Calculations on a (010) film of HfWO4 (about 10 Å thick ({110} on the underlying tetragonal axes), with Se for the outermost O) with WC yield a DOS within ~0.2 eV of E_F of 0.634 states/eV per atom. With optB88-vdW, we obtain for NiSi2 in Fm-3m a DOS within ~0.2 eV of E_F of 0.292 states/eV per atom and an average Fermi velocity of 6.925 10⁵ m/s.